Q: What does r2SCAN give for orthorhombic Mg2Pt3Al (Cmmm)?
A: The density of states N(E) averaged over approximately EF ± 0.4 eV is 0.224 states/eV per atom.

Task: estimate the HISS result for monoclinic Mg2Hg2SeTe3 (Cm).
Answer: theoretical Eg 0.69 eV

Task: estimate the WC result for the tetragonal ordered In0.8Ga0.2As (100) surface (I-4) (film 9.5 angstroms in thickness).
Answer: E_vac − E_VBM 4.50 eV

Q: What does rev-vdW-DF2 give for a two-dimensional crystal of rhombohedral Hf3VTe8 (R-3m) (thickness 1 layer)?
A: The work function Φ is 4.96 eV.